PBEsol run on Hg5ZnS2Te4 (P3m1) finished: density = 7.502 g cm⁻³, mean nearest-neighbour distance = 2.626 Å, lattice constant a = 4.408 Å, mean Hg-site bond distance (CN = 4) = 2.729 Å